## rutile SnO2 [P42/mnm], Al on Sn's site next to a vacancy of O, charge +2, spin 1/2, about Cs symmetry, nucleus: Sn with 6 O at 2.02 to 2.24 Å, 2.24 Å from the atom with the most spin
r2SCAN on HSE06 geometries results
remark: the isotropic part lacks core polarization
isotropic component of the tin-119 hyperfine tensor: 109 MHz
axial component b of the tin-119 hyperfine tensor (A∥ = A$_{iso}$ + 2b): 5.74 MHz